Computed values

Formula & Symmetry & System & Theory & Remark & Result & observed \\
\hline
BaSrScSbO$_6$ & Cm & - & DFT (PBEsol) & without LO-TO splitting & maximum zone-center phonon frequency (no LO-TO splitting) 754 cm^-1 & - \\
ScInN$_2$ & R3m & -0.5% (0001) biaxial strain & PET-MAD-S 1.6+D3(BJ) (machine-learned potential) & without LO-TO splitting & maximum zone-center phonon frequency (no LO-TO splitting) 589 cm^-1 & - \\
tetragonal SrHfO3 & I4/mcm & -1.5% biaxial strain in the (110) plane & DFT (r2SCAN) & - & ε$_s$ 35.5 & unstrained SrHfO3 (Pnma): static permittivity 19 (approximate value) \\
Pb$_3$SnSe$_3$Te & R3m & -2% (0001) biaxial strain & r2SCAN+rVV10 & - & energy difference ΔE with respect to the unstrained lattice 5.564 meV/atom; half-trace of the in-plane stress tensor (compression negative) -1.517 GPa & - \\
LiYPdSi & F$\bar{4}$3m & - & DFT (PBEsol) & - & E$_f$ -0.74 eV per atom & - \\
NaLa$_2$CsTe$_4$ & P2/m & - & hybrid DFT (HSE06) & - & E$_f$ -1.62 eV per atom & - \\
AlHf$_2$Ti & P4/mmm & - & DFT (PBEsol) & without LO-TO splitting & maximum zone-center phonon frequency (no LO-TO splitting) 278 cm^-1 & - \\
InGaTe & P3m1 & -2% uniaxial strain along [0001] & DFT (r2SCAN) & - & average volume per atom 27.5 Å^3/atom & - \\
K$_2$Li$_2$SeTe & P4mm & - & PBEsol on HSE06 bands + spin-orbit coupling & - & isotropically averaged electron mobility μ$_e$ at room temperature 83.95 cm²/(V s); electron mobility (⊥ c, 300 K) 82.77 cm²/(V s); μ$_e$,∥c (300 K) 86.33 cm²/(V s) & - \\
AgInSn$_2$ & P4/mmm & - & WC & - & average volume per atom 24.1 Å^3/atom & - \\
L12 Pt$_3$Pb & Pm$\bar{3}$m & - & WC & - & theoretical E$_g$ 0.00 eV & - \\
KNaLiP & R3m & - & MACE-MPA-0 (machine-learned potential) & without LO-TO splitting & maximum zone-center phonon frequency (no LO-TO splitting) 324 cm^-1 & - \\
In$_5$NP$_2$As$_2$ & R3m & -0.8% (0001) biaxial strain & hybrid DFT (HSE06) & - & average volume per atom 24.3 Å^3/atom & - \\
niobium metal (Nb) & Fddd & +0.75% (010) biaxial strain & MGGAC & - & DOS within ~0.2 eV of E$_F$ 1.047 states/eV per atom; Fermi velocity averaged over the Fermi surface 5.749 10⁵ m/s & - \\
ZrRuFePb & F$\bar{4}$3m & in the ZrRuFeSn lattice & SevenNet-0 (machine-learned potential) & without LO-TO splitting & maximum zone-center phonon frequency (no LO-TO splitting) 167 cm^-1 & - \\
Fe$_2$Bi$_2$O$_7$ & C2/m & - & rMS-RPBEl & doubtful: it includes the strain energy of another functional's geometry & E$_f$ -0.84 eV per atom & - \\